According to r2SCAN+rVV10, the (111) surface of CaC2-III (space group C2/m) has a surface energy of 0.59 J/m².
According to DFT-PBEsol, the (023) surface of Ti2N (space group Cmcm) has a surface energy of 2.07 J/m².
At the DFT-r2SCAN level, a (010)-oriented orthorhombic SmCu6In6 surface (space group Immm) shows a surface energy of 1.02 J/m².
According to r2SCAN+rVV10, a (110)-oriented monoclinic Ag2InTe3 surface (space group Cc) has a surface energy of 0.38 J/m².
According to DFT-r2SCAN, a (100)-oriented orthorhombic Pd3Bi surface (space group Pmma) has a surface energy of 0.96 J/m².
At the RPBE level, the (10-1) surface of Cd2InBi5 (space group Cm) (remark: perhaps lowered by a distortion) shows a surface energy of 0.12 J/m².
According to DFT-r2SCAN, a (20-21)-oriented hexagonal Ta2Cr3Si surface (space group P63/mmc) (non-spin-polarized) has a surface energy of 3.41 J/m².
At the r2SCAN+rVV10 level, a (310)-oriented tetragonal ordered Hg0.2Cd0.8Te surface (space group I-4) shows a surface energy of 0.43 J/m².
According to DFT-r2SCAN, the (110) surface of Cu2SnSe2S (space group Cc) has a surface energy of 0.37 J/m².
According to DFT-r2SCAN, a (210)-oriented tetragonal Nb2Pt surface (space group P42/mnm) has a surface energy of 2.59 J/m².
According to DFT (LDA), a (100)-oriented delta-titanium mononitride surface has a surface energy of 1.72 J/m².
According to r2SCAN+rVV10, a (100)-oriented triclinic MgC20N2F28 surface (space group P-1) has a surface energy of 0.14 J/m².